Calculated properties

Formula, Symmetry, Functional, Formation energy from the elements [eV/atom]
InGaAlSb3, P3m1, PBE, -0.1